First-principles data

Task: estimate the r²SCAN+rVV10//rev-vdW-DF2 result for CHCHC(O)CHC/Ru(0001) (remark: the same calculation in rev-vdW-DF2 missed its lab check).
Answer: formation energy (against CH4(g), H2O(g) and H2(g)) 4.90 eV

Q: What does optB88-vdW//rev-vdW-DF2 give for Si₂ adsorbed on the Si-terminated C54 TiSi₂(111) surface (remark: the same calculation in rev-vdW-DF2 missed its lab check)?
A: The formation energy (against SiH4(g) and H2(g)) is -0.08 eV.

Q: What does optB88-vdW//rev-vdW-DF2 give for MoHF₅/Mo(110) (remark: the same calculation in rev-vdW-DF2 missed its lab check; some starts fell apart, so it may be short-lived)?
A: The formation energy (against Mo(s), HF(g) and H2(g)) is -4.92 eV.

Q: What does DD-PBE0 give for Cl_i in amorphous InGaZnO₄ (at a site where it rests at charge -1 as a chloride ion, with Cl bonded to Ga at 2.50 Å, In at 2.66 Å, Zn at 2.77 Å, In at 2.96 Å, Fermi level at the conduction band minimum, against ½Cl2) (remark: a learned potential made the glass; not checked against measurements; one site in one model)?
A: The formation energy (charge -1) is -1.20 eV.

Task: estimate the rev-vdW-DF2 result for Rh(CH3C(O)CHC(CH2)O)(acac)2 adsorbed on Rh(111) precovered with 23.5 B per nm² (1.57 nm² cell, acac: acetylacetonate) (remark: this method missed its lab check on clean surfaces; the surface itself rearranges; the layer rearranges into a higher form than its reference, and a lower one may exist; the layer has a lower arrangement that the search missed; the search may have missed a lower arrangement of the layer).
Answer: formation energy (against Rh(s), CH4(g), H2O(g) and H2(g)) 12.78 eV and change in adsorption energy from the clean surface (positive if weaker) -0.82 eV

Task: estimate the DD-PBE0 result for F_i in a-In-Ga-Zn-O (In:Ga:Zn = 3:2:1) (at a site where it rests at charge -1 as a fluoride ion, with F bonded to Ga at 2.04 Å, Zn at 2.22 Å, In at 2.26 Å, Fermi level at the conduction band minimum, against ½F2) (remark: a learned potential made the glass; not checked against measurements; one site in one model).
Answer: formation energy (charge -1) -3.50 eV

Q: What does optB88-vdW//rev-vdW-DF2 give for CH₂C(O)CHNCH/Cu(111) (remark: the same calculation in rev-vdW-DF2 missed its lab check)?
A: The formation energy (against CH4(g), NH3(g), H2O(g) and H2(g)) is 6.68 eV.

Q: What does HSE06 hybrid DFT give for Cl_i in amorphous Ga₂O₃ (site where it sits as a chloride ion in charge state -1, Cl bonded to two Ga atoms at 2.30 and 2.56 Å, E_F at the CBM, relative to ½Cl₂) (remark: a learned potential made the glass; not checked against measurements; one site in one model)?
A: The formation energy (charge -1) is -0.85 eV.

Q: What does optB88-vdW//rev-vdW-DF2 give for the cyclic adsorbate cyclo[CH₂CHCHCHCHCH] on an Ir(211) slab (remark: the same calculation in rev-vdW-DF2 missed its lab check)?
A: The formation energy (against CH4(g) and H2(g)) is 3.49 eV.